First-principles data

Formula & Symmetry & Case & Theory & Remark & Result \\
\hline
CdI2-type HfS$_2$ & - & two-dimensional (2D) nanosheet, 5-layer slab & GLLB-SC & - & hole mass (harmonic mean over directions) 3.791 m_e \\
ZrSn3Se2S6 & C2/m & - & PBE+D3(BJ) & - & hole mass (harmonic mean over directions) 0.376 m_e; energy of mixing from ZrSn3Se8 and ZrSn3S8 in the P-3m1 structure 7.334 meV/atom \\
γ-GaSe & R3m & two-dimensional (2D) nanosheet, 3-layer slab & rev-vdW-DF2 & - & hole mass (harmonic mean over directions) 1.852 m_e \\
Y2InCu3O6 & C2/m & - & PBEsol & doubtful & hole mass (harmonic mean over directions) 2.611 m_e \\
CdO$_7$P$_2$Zn & C2 & - & PBE & - & hole mass (harmonic mean over directions) 1.681 m_e \\
O$_6$PbSr$_2$Ti & P4mm & - & r2SCAN & doubtful & hole mass (harmonic mean over directions) 1.282 m_e \\
ZrPtS2Se2 & Pm & - & r²SCAN+rVV10 & - & hole mass (harmonic mean over directions) 0.755 m_e \\
Al$_2$LaO$_6$Y & R32 & - & WC & doubtful & hole mass (harmonic mean over directions) 0.972 m_e \\
InSe & R3m & two-dimensional (2D) nanosheet, 1L & PBE+D3(BJ) & - & hole mass (harmonic mean over directions) 3.767 m_e \\
2H-MoTe$_2$ & P6$_3$/mmc & - & r²SCAN+rVV10 & - & hole mass (harmonic mean over directions) 1.350 m_e \\
BrClIn$_2$ & Amm2 & two-dimensional (2D) nanosheet, 2-layer slab & rev-vdW-DF2 & - & hole mass (harmonic mean over directions) 0.252 m_e \\
V2MoO8 & Cm & - & LDA & - & hole mass (harmonic mean over directions) 2.693 m_e \\
Br$_4$MgZn & C2/m & - & PBE+D3(BJ) & doubtful & hole mass (harmonic mean over directions) 1.074 m_e \\
AlGa$_3$N$_6$Sc$_2$ & P31m & - & PBEsol & doubtful & hole mass (harmonic mean over directions) 3.746 m_e \\
Al$_5$AsSb$_4$ & R3m & - & PBEsol & - & hole mass (harmonic mean over directions) 0.182 m_e \\
Hf$_2$La$_4$O$_{12}$Zr & R$\bar{3}$ & - & PBE & - & hole mass (harmonic mean over directions) 1.121 m_e \\
WSeTe & Pnnm & sheet, 2 layers & rev-vdW-DF2 & - & hole mass (harmonic mean over directions) 0.461 m_e \\
Zn3WN4 & Pmn21 & - & LDA & - & hole mass (harmonic mean over directions) 1.377 m_e \\
B$_2$NP & Cm & - & LDA & - & hole mass (harmonic mean over directions) 0.494 m_e \\
Cd$_2$STe & P$\bar{4}$m2 & - & RPBE+D3 & - & hole mass (harmonic mean over directions) 0.206 m_e; energy of mixing from CdTe and CdS in the F-43m structure 34.40 meV/atom \\
Ge$_2$InO$_7$Sc & C2 & - & r2SCAN & - & hole mass (harmonic mean over directions) 1.597 m_e \\
CdZnAl2Ga2O8 & Imm2 & - & PBEsol+U & doubtful & hole mass (harmonic mean over directions) 1.098 m_e \\
InAlO3 & R32 & - & PBEsol & doubtful & hole mass (harmonic mean over directions) 1.814 m_e \\
Ge5SSe2Te2 & R3m & - & PBEsol & doubtful: the gap is so narrow that the bands may be inverted & hole mass (harmonic mean over directions) 1.230 m_e \\